AM05 run on TiRuAl2 (F-43m) finished: cell volume per atom = 14 A^3/atom
PBEsol+DMFT run on TaPd9Zn2 (P4/mmm) finished: largest lasting magnetic moment of any d shell in the paramagnetic regime = 0.038 μB, max. d-shell μ_inst = 0.763 μB
r²SCAN+SOC run on Ti7Bi (#139), neutral antisite titanium on the bismuth sublattice (Ti_Bi), calculated in a cell of 32 atoms finished: density of states within about 0.4 eV of the Fermi energy = 1.264 states/eV per atom
HISS run on TiVO3 (#155) (remark: not the ground state) finished: maximum site-projected spin moment = 1.942 μB
r2SCAN run on Ba3EuH4Cl4 (#107) finished: enthalpy of formation = -1.8 eV per atom
WC run on Co4Ga (#87) (remark: doubtful: it includes the strain energy of another functional's geometry) finished: enthalpy of formation = -0.1 eV per atom
r2SCAN run on HfTiCu3(100) surface (#129), film 6.3 angstroms in thickness finished: avg. NN distance r_NN = 2.552 Å, film thickness t from the outermost nuclear positions = 4.855 Å, closest atom–atom distance = 2.502 Å
PBEsol run on LaCoZn (#157), neutral lanthanum vacancy defect (Vac_La), calculated in a cell of 27 atoms finished: density of states within about 0.4 eV of the Fermi energy = 0.856 states/eV per atom
PET-OMat-S (machine-learned potential) run on MnNi2Zn (#139) finished: bulk modulus = 144 GPa
PBEsol run on KTaO3 (C2/m), Ti substituting for Ta (5-fold site), 12.5% Ti finished: computed widest band gap in the vicinity of the Fermi level = 3.497 eV, computed E_gap (HOMO-LUMO) = 0.037 eV; vs measured: KTaO3 (Pm-3m): band gap = 3.5 eV (n-type)
HSE06 run on Ag2GaSnSe4 (#82), neutral antisite gallium on the tin sublattice (Ga_Sn), calculated in a cell of 40 atoms finished: density of states within about 0.4 eV of the Fermi energy = 0.246 states/eV per atom
r2SCAN run on Hf5NbRu6 (Immm), (001) surface, 13.6 Å film finished: avg. NN distance r_NN = 2.701 Å, film thickness t from the outermost nuclear positions = 11.55 Å, closest atom–atom distance = 2.536 Å